Computed values

LAK ΔSCF on r2SCAN geometries gives the O atom (of those within 4 Å) whose 1s level changes most at an O vacancy holding one H (charge -1; with two electrons trapped on metals) in a-In₂O₃ (remark: not checked against measurements; a learned potential made the glass; without the cell's charged background, about 0.2 eV higher per unit of positive charge; most sites may ionize in a larger cell; some sites aren't minima in HSE06; some sites include a lasting rearrangement of the glass; most sites are probably less stable than at charge +1) a core-level O 1s binding-energy shift (relative to its element's mean in the defect-free film, mean over 9 sites) of -0.40 eV, a core-level O 1s binding-energy shift (relative to its element's mean in the defect-free film, lowest of 9 sites) of -1.23 eV, a core-level O 1s binding-energy shift (relative to its element's mean in the defect-free film, highest of 9 sites) of 0.44 eV, a core-level O 1s binding-energy shift (relative to its element's mean in the defect-free film, mean over the 5 sites where it's bonded to 3 In) of -0.59 eV and a core-level O 1s binding-energy shift (relative to its element's mean in the defect-free film, mean over the 4 sites where it's bonded to 4 In) of -0.16 eV.
r2SCAN ΔSCF on HSE06 geometries gives an O atom (bonded to 3 Al at 1.78 to 1.94 Å; 3.5 Å from the defect's centre; 3.7 Å into the amorphous Al2O3 from the other interface) at an O vacancy (charge 0; 4.4 Å into the amorphous Al2O3 from the interface) in a stack of a-Al₂O₃-coated a-SiO₂ (remark: atoms' shifts narrowly missed their lab check; one small model of the interface; includes a wider rearrangement of the stack; atoms move off their sites) a core-level O 1s binding-energy shift (relative to the mean line inside the amorphous Al2O3 without the defect) of 0.23 eV.
LAK ΔSCF on r2SCAN geometries gives an O atom (neighbours Ga at 1.81 Å (which has 4 O), Ga at 1.82 Å (4 O), In at 2.13 Å (6 O)) in amorphous In-Ga-O with In:Ga = 1:5 (pristine, quenched model 4) (remark: not checked against measurements; a learned potential made the glass) a core-level O 1s binding-energy shift (relative to its element's mean in the defect-free film) of -0.09 eV.
PBEsol ΔSCF on r2SCAN+rVV10 geometries predicts that a surface O atom (bonded to H and 3 La, and to Al of the adsorbate; 0.1 Å above the adsorbate-free surface's top heavy atom) beside the adsorbed product of the step O-H* + O-AlMeCl* → (O)2AlCl* + CH4 (earlier: AlMe2Cl monomer binds at O-H and loses Me as CH4) on La₂O₃(0001) (hexagonal, hydroxylated, 10.0 OH/nm²) (adsorbed at an areal density of 0.83/nm²) (remark: its lab check passed, but had no case like this; one of several forms of this termination; the surface is metastable, as it has a lower form; the substrate's O line converged slowly; the product may have lower forms; a little less sure, as it converged slowly) has a core-level O 1s binding-energy shift (relative to the substrate's own line) of 3.11 eV.
HSE06 ΔSCF on r2SCAN+rVV10 geometries gives an O atom (in a molecule with no bond to the surface; bonded to C; accepting an H bond from O) of intact adsorbed EtCOOH on SiO₂(101) (α-cristobalite, OSiMe3: 2.4 nm⁻², OH: 2.4 nm⁻²) (adsorbed at an areal density of 0.61/nm²) (remark: not checked against measurements; one of several forms of this termination; at best metastable, as a reacted form is lower) a core-level O 1s binding-energy shift (relative to O bonded to C in gaseous EtCOOH) of -1.07 eV.
LAK ΔSCF on r2SCAN geometries predicts that an O atom (neighbours In at 2.05 Å (which has 4 O), In at 2.15 Å (5 O), In at 2.27 Å (5 O); 2.35 Å from the defect) at an O vacancy (charge +2; the missing O was bonded to 2 In and 2 Zn; nearest metals Zn at 2.2 Å, In at 2.5 Å, Zn at 2.6 Å, In at 2.6 Å and Zn at 3.3 Å) in amorphous In-Zn-O with In:Zn = 1:2 (remark: not checked against measurements; a learned potential made the glass; without the cell's charged background, about 0.2 eV higher per unit of positive charge) has a core-level O 1s binding-energy shift (relative to its element's mean in the defect-free film) of 0.04 eV.
PBEsol ΔSCF on HSE06 geometries predicts that an O atom (bonded to 1 H at 1.00 Å, 1 Ga at 1.86 Å and 2 Zn at 2.13 to 2.28 Å; bonded to the added H; 6.8 Å into the amorphous InGaZnO4 from the interface) at W on Ga's site with added H (charge +4; 6.8 Å into the amorphous InGaZnO4 from the interface) in a stack of amorphous SiO2 on amorphous InGaZnO4 (remark: atoms' shifts narrowly missed their lab check; one small model of the interface; includes a wider rearrangement of the stack; an unsure alignment) has a core-level O 1s binding-energy shift (relative to the mean line inside the amorphous InGaZnO4 without the defect) of 2.40 eV, an initial-state part of the O 1s shift (relative to the mean line inside the amorphous InGaZnO4 without the defect) of 1.83 eV and a final-state (screening) part of the O 1s shift (relative to the mean line inside the amorphous InGaZnO4 without the defect) of 0.57 eV.
r2SCAN ΔSCF on r2SCAN+rVV10 geometries predicts that an O atom (bonded to H and C; donating an H bond to N) of intact adsorbed hexafluoroacetylacetone (enol) on clean AlN(10-10) surface (adsorbed at an areal density of 1.08/nm²) (remark: not checked against measurements; at best metastable, as a reacted form is lower) has a core-level O 1s binding-energy shift (relative to O bonded to H and C in gaseous Hhfac) of -3.26 eV, an initial-state part of the O 1s shift (relative to O bonded to H and C in gaseous Hhfac) of -1.83 eV and a final-state (screening) part of the O 1s shift (relative to O bonded to H and C in gaseous Hhfac) of -1.43 eV.
HSE06 ΔSCF on r2SCAN geometries predicts that an O atom (of a hydroxyl; neighbours Zn at 2.05 Å (which has 3 O), Zn at 2.08 Å (5 O), Zn at 2.16 Å (5 O); H at 0.968 Å; 0.97 Å from the defect) at interstitial H (charge -1; as a hydroxyl; nearest metals Zn at 2.2 Å, Zn at 2.4 Å, Zn at 2.4 Å, Zn at 2.4 Å and Zn at 2.7 Å) in amorphous Ga-Zn-O with Ga:Zn = 1:2 (remark: a learned potential made the glass; metals trap two of the electrons, and in HSE06 such forms are almost never as stable as charge +1; includes a lasting rearrangement of the glass; without the cell's charged background, about 0.2 eV higher per unit of positive charge) has a core-level O 1s binding-energy shift (relative to its element's mean in the defect-free film) of 1.07 eV.
r2SCAN ΔSCF on HSE06 geometries predicts that an O atom (bonded to 3 Al at 1.82 to 1.90 Å; 2.4 Å from the defect's centre; 3.5 Å into the amorphous Al2O3 from the interface) at an O vacancy (charge 0; 2.8 Å into the amorphous Al2O3 from the interface) in a stack of Al₂O₃ film on the As-terminated In₀.₅Ga₀.₅As(001) substrate (remark: atoms' shifts narrowly missed their lab check; one small model of the interface; the alloy is an ordered stand-in) has a core-level O 1s binding-energy shift (relative to the same atom without the defect) of -0.09 eV.
HSE06 ΔSCF predicts that an O atom (bonded to 2 Si at 1.62 to 1.64 Å with an angle of 129°; 2.8 Å from the defect's centre; 4.9 Å into the amorphous SiO2 from the interface) at a Si dangling bond (backed by three O) with added OH (charge 0; 5.4 Å into the amorphous SiO2 from the interface) in a stack of nitrided SiO2 on Si(001) (remark: atoms' shifts narrowly missed their lab check; one small model of the interface) has a core-level O 1s binding-energy shift (relative to the mean line inside the amorphous SiO2 without the defect) of 0.38 eV.
HSE06 ΔSCF predicts that an O atom (bonded to 3 Zr at 2.07 to 2.19 Å; 1.6 Å from the defect's centre; 2.6 Å into the amorphous ZrO2 from the interface) at an O vacancy (charge +2; 4.1 Å into the amorphous ZrO2 from the interface) in a stack of a-ZrO₂-coated a-Al₂O₃ (remark: atoms' shifts narrowly missed their lab check; one small model of the interface; includes a wider rearrangement of the stack) has a core-level O 1s binding-energy shift (relative to the same atom without the defect) of 0.37 eV.